DFT results

(010) M'-lutetium orthotantalate surface (space group P2/c, No. 13) | HSE06, with the vacuum from r2SCAN | electron affinity by HSE06 3.07 eV | ionisation energy by HSE06 8.86 eV